Calculated properties

In experiments on undoped HgCu2GeS4 (high-temperature orthorhombic, Pmn21), the band gap is 1.6 eV. r2SCANh gives a lead-on-mercury substitution in stannite-type HgCu₂GeS₄ (1 in 4) a calculated widest gap near the Fermi level of 0.669 eV and a calculated gap between filled and empty levels of 0.669 eV.
DD-RSH-CAM predicts that sulvanite-type Cu3VTe4 (P-43m) has a calculated widest gap near the Fermi level of 1.209 eV and a calculated gap between filled and empty levels of 1.209 eV.
DFT-r2SCAN gives the (11-20) surface of SrNiTeO6 (P312) (5.0 Å film) a net moment of 0.22 μB per atom.
DFT-PBEsol gives cubic BiTi (P2₁3) a calculated band gap of 0.00 eV.
PET-OMat-S (machine-learned potential) predicts that the (110) face of tetragonal Au₃Pt (P4/mmm) (8.1 Å film) has a surface energy of 1.09 J/m².
DFT-r2SCAN predicts that a neutral vacancy on the silver sublattice (5-fold site) in triclinic Ag₃As₂O₈ (P-1) (26-atom cell) has a density of states within about 0.4 eV of the Fermi level of 0.268 states/eV per atom.
DFT-HSE06 gives a slab cut parallel to the (110) plane of ZnCoIr₂ (about 8 Å thick, with Ru for the outermost Co) a net moment of 0.47 μB per atom.
DFT-r2SCAN gives trigonal BiInAu (P3m1) a density of states within about 0.4 eV of the Fermi level of 0.381 states/eV per atom.
DFT-r2SCAN predicts that tetragonal RhNb₂ (I4/mcm) has an energy of formation of -0.29 eV per atom.
PET-OMat-S (machine-learned potential) predicts that a silver-on-ruthenium substitution (site 1 of 3) in tetragonal Ru₂Ge₃ (P-4c2) (1 in 16) has a substitution energy of 2.47 eV.
r2SCAN+SOC gives a neutral Ir vacancy (14-fold site) in Mg2Ta2Ir3 (R-3m) (28-atom cell, from the pure elements) (remark: doubtful: it includes the strain energy of another functional's geometry) a defect formation energy of 1.82 eV.
DFT-PBEsol gives the (100) face of tetragonal PdRb₂H₄ (P4₂/mnm) (8.7 Å film) a calculated band gap of 2.92 eV.